DFT results

Crystal, Space group, Case, Method, Remark, ¹⁷O principal hyperfine coupling constant (smallest in magnitude) [MHz], Principal component of A(¹⁷O) with the second-largest magnitude [MHz], Principal component of A(¹⁷O) with the largest absolute value [MHz], Core-polarisation term of the isotropic ¹⁷O HFCC [MHz]
sapphire (alumina), -, "Au interstitial defect (Au(i)), charge 0, spin 1/2, about C1 symmetry, nucleus: O with 3 Al at 1.82 to 1.99 Å and 1 Au at 2.13 Å, 2.13 Å from the atom with the most spin", HSE06, this charge is never the stable one, -87.1, -87.3, -156, 17.8
monoclinic zirconia, "P21/c, no. 14", "substitutional Ru on the Zr site (Ru(Zr)), charge 0, spin 1, about C1 symmetry, nucleus: O with 1 Ru at 1.98 Å and 2 Zr at 2.07 to 2.09 Å, 1.98 Å from the atom with the most spin", HSE06, -, 0.61, 4.30, -6.66, 0.14